Compound, Functional, Remark, ⟨v_F⟩ [10⁵ m/s]
AuCu3-type In3Sc, LDA, doubtful, 5.813